crystal  symmetry  case  functional  result
CsYIn2Br6  R3  on the lattice of CsLaIn2Br6  evGW0@r2SCAN  computed smallest direct gap 5.738 eV
rhombohedral BTe  R-3m, #166  -  HSE06+D3(BJ)  computed smallest direct gap 3.317 eV
Sr3SSe2  P-3m1  +0.5% uniaxial strain along [1-100]  HISS  computed smallest direct gap 4.106 eV; energy relative to the unstrained cell 0.163 meV/atom; uniaxial stress, positive in tension 0.354 GPa
rhombohedral La2CdSiO6  R-3, #148  -  evGW0@PBEsol  computed smallest direct gap 6.367 eV